Computed values

We ran r2SCAN meta-GGA on Bi7O5F11 (C2) and found that its electron Frohlich coupling is 3.96, its electron polaron binding is 202 meV, its electron polaron mass is 3.1 m_e and its mean longitudinal polar phonon is 48 meV.